We ran r²SCAN+rVV10 on NbKCsSe2S (C2/m) and found that its CBM effective mass is 1.50 m_e.
When CaScRuO6 (calcium scandium ruthenium oxide) (P-31c) is calculated with DFT-r2SCAN, the orbital-resolved DOS at EF for Ca 3d (eV⁻¹ per Ca atom) is 0.056, the orbital-resolved DOS at EF for Sc 3d (eV⁻¹ per Sc atom) is 0.058, the orbital-resolved DOS at EF for Ru 4d (eV⁻¹ per Ru atom) is 0.97 and the orbital-resolved DOS at EF for O 2p (eV⁻¹ per O atom) is 0.22.
We ran r²SCAN shifted to the HSE06 gap on Sr2HgB2O6 (C2/m) and found that its RI (long-wavelength limit) is 1.83, its ion-clamped dielectric constant is 3.36, its refractive index n (λ = 589 nm) is 1.86, its Δn (long-wavelength limit) is 0.059, its birefringence at 589 nm is 0.073 and its Vd is 36.
When In3Al13S21 (indium aluminum sulfide) (Cm) is calculated with DFT-r2SCAN, the C44 is 17.4 GPa, the C55 is 17.5 GPa, the C66 is 19.6 GPa, the C15 is -3.2 GPa, the C25 is 2.5 GPa and the C35 is -3.2 GPa.